Q: What does r²SCAN+rVV10 give for a Si atom (in C3H9Si; bonded to 3 C, and to Si of the surface) of reacted SiMe3Cl (split into C3H9Si (on Si and Ti) and Cl (on Ti)) on bare C54-TiSi2(001) (coverage 0.64 per nm²) (remark: the thin slab distorts; the surface is metastable, as it has a lower form; other products may be lower)?
A: The shortest Si–C bond is 1.88 Å, the maximum bond distance r_max(Si–C) is 1.90 Å, the distance from Si to the surface Si atom it is bonded to is 2.36 Å and the vertical distance above the highest heavy atom of the adsorbate-free surface is 2.4 Å.

Q: What does r²SCAN+rVV10 give for a surface Si atom (bonded to 3 C, and to Mo of the adsorbate; level with the adsorbate-free surface's top heavy atom) beside the adsorbed product of the step Si-H* + MoO2Cl2 → Si-MoO2Cl* + HCl on 4H-SiC(0001), with one H on each top Si atom (coverage 1.02 per nm²) (remark: the product may have lower forms)?
A: The shortest Si–C bond is 1.89 Å, the maximum bond distance r_max(Si–C) is 1.90 Å and the interatomic distance of the Si-Mo bond (substrate to adsorbate) is 2.69 Å.

Q: What does r²SCAN+rVV10 give for a Si atom (in C3H9Si; bonded to 3 C, and to O of the surface) of the adsorbed product of the step SiMe3(NMe2) → SiMe3* + NMe2* on bare hexagonal La2O3(0001) (coverage 0.83 per nm²) (remark: the product may have lower forms)?
A: The shortest Si–C bond is 1.86 Å, the maximum bond distance r_max(Si–C) is 1.87 Å, the Si–O bond length to the surface is 1.65 Å and the vertical distance above the highest heavy atom of the adsorbate-free surface is 2.2 Å.

Task: estimate the r²SCAN+rVV10 result for a Si atom (bonded to 3 C and Cl) of intact adsorbed SiMe3Cl on bare Mo(110) (coverage 0.89 per nm²) (remark: at best metastable, as a reacted form is lower).
Answer: shortest Si–C bond 1.85 Å, maximum bond distance r_max(Si–C) 1.86 Å, silicon–chlorine bond length 2.14 Å and vertical distance above the highest heavy atom of the adsorbate-free surface 4.0 Å

Task: estimate the r²SCAN+rVV10 result for a Si atom (in C3H9Si; bonded to 3 C, and to Si of the surface) of reacted SiMe3(NHSiMe3) (split into C3H9Si (on Si) and C3H10NSi (on Si)) on bare Si(100), with buckled dimers (p(2×2)) (coverage 0.85 per nm²) (remark: other products may be lower).
Answer: shortest Si–C bond 1.87 Å, maximum bond distance r_max(Si–C) 1.88 Å, distance from Si to the surface Si atom it is bonded to 2.36 Å and vertical distance above the highest heavy atom of the adsorbate-free surface 1.9 Å

Task: estimate the r²SCAN+rVV10 result for a Si atom (in C3H9Si; bonded to 3 C, and to O of the surface) of reacted SiMe3Cl (split into C3H9Si (on O) and Cl (on Zr)) on clean m-ZrO2(-111) (coverage 0.75 × 10¹⁴ cm⁻²) (remark: other products may be lower).
Answer: shortest Si–C bond 1.86 Å, maximum bond distance r_max(Si–C) 1.87 Å, Si–O bond length to the surface 1.66 Å and vertical distance above the highest heavy atom of the adsorbate-free surface 1.7 Å

Q: What does r²SCAN+rVV10 give for a Si atom (in C2H6Si; bonded to 2 C, and to 2 O of the surface) of the adsorbed product of the step O-H* + O-SiMe2(NMe2)* → (O)2SiMe2* + HNMe2 (earlier: SiMe2(NMe2)2 binds at O-H and loses NMe2 as HNMe2) on OH-terminated amorphous InGaZnO4 (6.9 OH nm⁻²) (coverage 0.86 × 10¹⁴ cm⁻²) (remark: one small patch, and a learned potential made the glass; the surface is metastable, as it has a lower form; the product may have lower forms)?
A: The shortest Si–C bond is 1.86 Å, the maximum bond distance r_max(Si–C) is 1.88 Å, the Si–O bond length to the surface is 1.64 Å and the vertical distance above the highest heavy atom of the adsorbate-free surface is 0.4 Å.

Q: What does r²SCAN+rVV10 give for a Si atom (in C3H9Si; bonded to 3 C, and to N of the surface) of reacted SiMe4 (split into C3H9Si (on Al and N) and CH3 (on Al)) on bare AlN(10-10) (coverage 1.08 per nm²) (remark: other products may be lower)?
A: The shortest Si–C bond is 1.87 Å, the maximum bond distance r_max(Si–C) is 1.94 Å, the Si–N bond length to the surface is 1.76 Å and the vertical distance above the highest heavy atom of the adsorbate-free surface is 1.8 Å.

Task: estimate the r²SCAN+rVV10 result for a Si atom (in C3H9Si; bonded to 3 C, and to As of the surface) of the adsorbed product of the step SiMe3(NMe2) → SiMe3* + NMe2* on bare GaAs (110) substrate (coverage 0.74 × 10¹⁴ cm⁻²) (remark: the product may have lower forms).
Answer: shortest Si–C bond 1.86 Å, maximum bond distance r_max(Si–C) 1.87 Å, Si–As bond length to the surface 2.38 Å and vertical distance above the highest heavy atom of the adsorbate-free surface 1.8 Å

Q: What does r²SCAN+rVV10 give for a Si atom (in C3H9Si; bonded to 3 C, and to O of the surface) of reacted SiMe3Cl (split into C3H9Si (on O) and Cl (on Mg)) on bare MgO (100) substrate (coverage 0.71 × 10¹⁴ cm⁻²) (remark: other products may be lower)?
A: The shortest Si–C bond is 1.86 Å, the maximum bond distance r_max(Si–C) is 1.87 Å, the Si–O bond length to the surface is 1.69 Å and the vertical distance above the highest heavy atom of the adsorbate-free surface is 2.2 Å.

Q: What does r²SCAN+rVV10 give for a Si atom (bonded to 3 C and Cl) of intact adsorbed SiMe3Cl on hydroxylated monoclinic HfO2(-111) surface (2.3 terminal OH/nm², 2.3 bridging OH/nm²) (coverage 0.76 × 10¹⁴ cm⁻²) (remark: at best metastable, as a reacted form is lower)?
A: The shortest Si–C bond is 1.85 Å, the maximum bond distance r_max(Si–C) is 1.86 Å, the silicon–chlorine bond length is 2.14 Å and the vertical distance above the highest heavy atom of the adsorbate-free surface is 2.3 Å.

Q: What does r²SCAN+rVV10 give for a Si atom (in C3H9Si; bonded to 3 C, and to O of the surface) of the adsorbed product of the step O-H* + SiMe3Cl → O-SiMe3* + HCl on hydroxylated α-Al2O3(0001) termination with 15.3 μ-OH/nm² (coverage 0.73 × 10¹⁴ cm⁻²) (remark: the product may have lower forms)?
A: The shortest Si–C bond is 1.87 Å, the maximum bond distance r_max(Si–C) is 1.89 Å, the Si–O bond length to the surface is 1.66 Å and the vertical distance above the highest heavy atom of the adsorbate-free surface is 1.8 Å.

Task: estimate the r²SCAN+rVV10 result for a Si atom (bonded to 4 C) of intact adsorbed SiMe4 on bare RuAl (110) substrate (coverage 1.00 × 10¹⁴ cm⁻²).
Answer: shortest Si–C bond 1.87 Å, maximum bond distance r_max(Si–C) 1.88 Å and vertical distance above the highest heavy atom of the adsorbate-free surface 4.0 Å

Q: What does r²SCAN+rVV10 give for a Si atom (in C3H9Si; bonded to 3 C, and to Ru of the surface) of the adsorbed product of the step SiMe3(NMe2) → SiMe3* + NMe2* on bare Ru(0001) slab (coverage 0.99 × 10¹⁴ cm⁻²) (remark: the product may have lower forms)?
A: The shortest Si–C bond is 1.89 Å, the maximum bond distance r_max(Si–C) is 1.90 Å, the Si–Ru bond length to the surface is 2.44 Å and the vertical distance above the highest heavy atom of the adsorbate-free surface is 2.4 Å.